Simulation summary

crystal & system & theory & remark & base-10 logarithm of the TiN(100)-to-SiO2 uptake rate ratio at 250 °C & base-10 logarithm of the TiN(100)-to-SiO2 uptake rate ratio at 400 °C & base-10 logarithm of the TiN(100)-to-SiO2 uptake rate ratio at 550 °C \\
\hline
bare TiN(100) versus amorphous SiO2 with 4.1 OH per nm² & initial uptake of MoOF4 with no inhibitor, p_precursor = 10 Pa & transition-state theory on r²SCAN+rVV10 (no better than guessing on published processes) & this method missed its lab check on sticking probabilities; first steps on ideal surfaces, not a film's selectivity; one patch of a glass that a learned potential made; the slab has a lower form; this approach missed its lab check on selectivity; uptake on TiN(100) may be too high & 0.0 & 0.5 & 1.1 \\